Simulation summary

Ag3MnF8 (space group C222)
functional: r2SCAN+U
Mn-site V_zz: 2.97 ×10²¹ V/m²
electric field gradient asymmetry η at the manganese nucleus: 0.10
magnitude of the Mn quadrupole coupling constant: 23.7 MHz
highest nuclear quadrupole resonance frequency of manganese: 7.11 MHz

ErCu(TeO3)2Br (space group P21/c)
functional: r2SCAN+U
Cu-site V_zz: -12.5 ×10²¹ V/m²
electric field gradient asymmetry η at the copper nucleus: 0.03
magnitude of the Cu quadrupole coupling constant: 66.4 MHz
highest nuclear quadrupole resonance frequency of copper: 33.2 MHz
Br-site V_zz: 5.18 ×10²¹ V/m²
electric field gradient asymmetry η at the bromine nucleus: 0.69

AgZnCl3 (space group C2/c, monoclinic)
functional: r2SCAN+rVV10
Zn-site V_zz: -2.92 ×10²¹ V/m²
electric field gradient asymmetry η at the zinc nucleus: 0.75
magnitude of the Zn quadrupole coupling constant: 8.60 MHz
highest nuclear quadrupole resonance frequency of zinc: 2.37 MHz

RbSrHgBr5 (space group C2/c, monoclinic)
functional: r2SCAN+rVV10
Rb-site V_zz: 3.65 ×10²¹ V/m²
electric field gradient asymmetry η at the rubidium nucleus: 0.17
magnitude of the Rb quadrupole coupling constant: 11.8 MHz
highest nuclear quadrupole resonance frequency of rubidium: 5.93 MHz
Sr-site V_zz: -5.52 ×10²¹ V/m²
electric field gradient asymmetry η at the strontium nucleus: 0.03

PbTiTeO6 (space group P-31c)
functional: r²SCAN
Pb-site V_zz: -8.25 ×10²¹ V/m²
electric field gradient asymmetry η at the lead nucleus: 0.00
Ti-site V_zz: 1.74 ×10²¹ V/m²
electric field gradient asymmetry η at the titanium nucleus: 0.00
magnitude of the Ti quadrupole coupling constant: 10.4 MHz
highest nuclear quadrupole resonance frequency of titanium: 2.22 MHz

Cu3Sb (copper(I) antimonide) (space group P63/mmc, hexagonal)
functional: r²SCAN
Cu-site V_zz: -1.17 ×10²¹ V/m²
electric field gradient asymmetry η at the copper nucleus: 0.02
magnitude of the Cu quadrupole coupling constant: 6.23 MHz
highest nuclear quadrupole resonance frequency of copper: 3.12 MHz
Sb-site V_zz: -5.59 ×10²¹ V/m²
electric field gradient asymmetry η at the antimony nucleus: 0.00

Sr2RhAgC (space group P4/mmm)
functional: r²SCAN
Sr-site V_zz: -12.7 ×10²¹ V/m²
electric field gradient asymmetry η at the strontium nucleus: 0.15
magnitude of the Sr quadrupole coupling constant: 93.3 MHz
highest nuclear quadrupole resonance frequency of strontium: 15.5 MHz
Rh-site V_zz: -26.2 ×10²¹ V/m²
electric field gradient asymmetry η at the rhodium nucleus: 0.00

RbTaSi3O9 (space group P-6c2, hexagonal)
functional: r²SCAN
Rb-site V_zz: 4.82 ×10²¹ V/m²
electric field gradient asymmetry η at the rubidium nucleus: 0.00
magnitude of the Rb quadrupole coupling constant: 15.5 MHz
highest nuclear quadrupole resonance frequency of rubidium: 7.77 MHz
Ta-site V_zz: -7.20 ×10²¹ V/m²
electric field gradient asymmetry η at the tantalum nucleus: 0.00

Ra4Te3Se (space group Cmmm)
functional: r2SCAN+rVV10
Se-site V_zz: 0.79 ×10²¹ V/m²
electric field gradient asymmetry η at the selenium nucleus: 0.81

Pd4InSi (space group Pnma, orthorhombic)
functional: r²SCAN
In-site V_zz: 9.69 ×10²¹ V/m²
electric field gradient asymmetry η at the indium nucleus: 0.77
magnitude of the In quadrupole coupling constant: 181 MHz
highest nuclear quadrupole resonance frequency of indium: 28.7 MHz
Si-site V_zz: 0.94 ×10²¹ V/m²
electric field gradient asymmetry η at the silicon nucleus: 0.19

VRh2Zn (space group P4/mmm, tetragonal)
functional: r²SCAN
V-site V_zz: 0.49 ×10²¹ V/m²
electric field gradient asymmetry η at the vanadium nucleus: 0.00
magnitude of the V quadrupole coupling constant: 0.622 MHz
highest nuclear quadrupole resonance frequency of vanadium: 0.133 MHz
Rh-site V_zz: -4.95 ×10²¹ V/m²
electric field gradient asymmetry η at the rhodium nucleus: 0.06

Y5Mn2Te2 (space group Cmcm, orthorhombic)
functional: r2SCAN+rVV10
Te-site V_zz: 7.32 ×10²¹ V/m²
electric field gradient asymmetry η at the tellurium nucleus: 0.68

La2I3Cl3 (space group P-6, hexagonal)
functional: r2SCAN+rVV10
I-site V_zz: 11.1 ×10²¹ V/m²
electric field gradient asymmetry η at the iodine nucleus: 0.51
magnitude of the I quadrupole coupling constant: 184 MHz
highest nuclear quadrupole resonance frequency of iodine: 52.8 MHz
Cl-site V_zz: -6.04 ×10²¹ V/m²
electric field gradient asymmetry η at the chlorine nucleus: 0.19

Sr2Ag3Zn (space group Fmmm, orthorhombic)
functional: r²SCAN
Zn-site V_zz: 6.16 ×10²¹ V/m²
electric field gradient asymmetry η at the zinc nucleus: 0.04
magnitude of the Zn quadrupole coupling constant: 18.2 MHz
highest nuclear quadrupole resonance frequency of zinc: 5.45 MHz

Cu3SnBr2F6 (space group C2/m, monoclinic)
functional: r2SCAN+U
Sn-site V_zz: -13.4 ×10²¹ V/m²
electric field gradient asymmetry η at the tin nucleus: 0.07
Br-site V_zz: 18.8 ×10²¹ V/m²
electric field gradient asymmetry η at the bromine nucleus: 1
magnitude of the Br quadrupole coupling constant: 141 MHz
highest nuclear quadrupole resonance frequency of bromine: 81.1 MHz

Sr2TeCl2 (space group P-3m1, trigonal)
functional: r2SCAN+rVV10
Cl-site V_zz: -0.76 ×10²¹ V/m²
electric field gradient asymmetry η at the chlorine nucleus: 0.00
magnitude of the Cl quadrupole coupling constant: 1.50 MHz
highest nuclear quadrupole resonance frequency of chlorine: 0.750 MHz